Within r²SCAN, a neutral Tl monovacancy (V$_\text{Tl}$) (site 2 of 2) in InTl$_{2}$ScBr$_{6}$ in R3, #146 (30-atom simulation cell, with respect to the elemental phases) is found to have an E$_{f}$ of 1.86 eV.
Within rMS-RPBEl, a neutral Os monovacancy (V$_\text{Os}$) in OsBaO$_{3}$ in Pm$\bar{3}$m, #221 (35-atom simulation cell, with respect to the elemental phases) (remark: doubtful: it includes the strain energy of another functional's geometry) is found to have an E$_{f}$ of -2.87 eV.
A neutral H interstitial (H$_\text{i}$) in ZnRuTi$_{2}$ in P4/mmm, #123 (32-atom simulation cell, with respect to the elemental phases) was studied in GGA-PBEsol, where its E$_{f}$ equals 0.06 eV.
Within PET-OMat-S (machine-learned potential), a neutral Co-on-Fe antisite (next to 1 Co and 11 Ni) in Fe3CoNi8 in Cmmm (24-atom cell, from the pure elements) is found to have an E$_{f}$ of 0.41 eV.
Within GGA-PBEsol, a neutral In-on-Sc antisite in Sc2InAl3N6 in P-3m1 (48-atom cell, from the pure elements) is found to have an E$_{f}$ of 4.88 eV.
Within GGA-PBEsol, a neutral Ir monovacancy (V$_\text{Ir}$) in IrZr$_{2}$ in I4/mcm, #140 (24-atom cell, Zr-rich growth conditions) is found to have an E$_{f}$ of 1.38 eV.
Within MACE-MPA-0 (machine-learned potential), a neutral Fe-on-Sn antisite defect (Fe$_\text{Sn}$) in SnRh$_{2}$Fe in I4/mmm, #139 (32-atom simulation cell, with respect to the elemental phases) is found to have an E$_{f}$ of 1.35 eV.
Within r2SCAN+SOC, a neutral native Sb interstitial (Sb$_\text{i}$) in Ga$_{3}$Sc$_{10}$Sb$_{3}$ in P$\bar{6}$2m, #189 (32-atom simulation cell, with respect to the elemental phases) (remark: doubtful: it includes the strain energy of another functional's geometry) is found to have an E$_{f}$ of -0.81 eV.